Simulation summary

- Zr3TiCu2Au6 (I4mm, tetragonal): r2SCAN meta-GGA density 12.85 g cm⁻³, average distance from each atom to its closest neighbor 2.799 Å, unit-cell parameter a 4.928 Å, unit-cell parameter c 17.35 Å, average distance from Zr to its 10 nearest neighbors 2.869 Å, average distance from Ti to its 10 nearest neighbors 2.865 Å